- gaseous Zr(SiMe3)(OMe)3, name: trimethoxo(trimethylsilyl)zirconium: ωB97M-V//ωB97X-D3(BJ) (remark: the ion is at best metastable) Zr 4d AO contribution to the excess-electron MO (optimized anion) 70 %, Zr 5s AO contribution to the excess-electron MO (optimized anion) 14 %, O 2p AO contribution to the excess-electron MO (optimized anion) 4 %, excess-electron orbital weight outside the occupied free-atom shells (relaxed anion) 5 %, RMS radius of the excess-electron orbital in the relaxed anion 1.9 angstrom